Calculated properties

According to r2SCAN+rVV10, TiPtGe in P-43m (remark: doubtful: it includes the strain energy of another functional's geometry) has an energy relative to the F-43m order of 335.1 meV/atom. At the PET-MAD-S 1.6 (machine-learned potential) level, MgScCuZn in P42/mmc shows an energy relative to the F-43m order of 63.48 meV/atom. According to LDA (VWN), tetragonal TaCoSi in P-42m (remark: doubtful: it includes the strain energy of another functional's geometry) has an energy relative to the F-43m order of 349.9 meV/atom. At the r2SCAN meta-GGA level, tetragonal MgZrIrCo in P42/mmc (remark: doubtful) shows an energy relative to the F-43m order of 37.72 meV/atom. At the optB86b-vdW level, tetragonal TiCoNiAl in P4/nmm (remark: doubtful: it includes the strain energy of another functional's geometry) shows an energy relative to the F-43m order of 71.85 meV/atom. At the PET-OMat-S (machine-learned potential) level, tetragonal VCoGe in P4/nmm shows an energy relative to the F-43m order of 313.8 meV/atom. According to mBEEF, tetragonal HfMnRhFe in P4222 (remark: doubtful: it includes the strain energy of another functional's geometry) has an energy relative to the F-43m order of 27.48 meV/atom. According to DFT (PBEsol), cubic MnRhCoAl in P-43m has an energy relative to the F-43m order of 43.80 meV/atom, a Poisson's ratio (Hill average) of 0.293, a longitudinal speed of sound in a polycrystal of 6.364 km/s, a transverse speed of sound in a polycrystal of 3.446 km/s and an elastic Debye temperature of 495.4 K.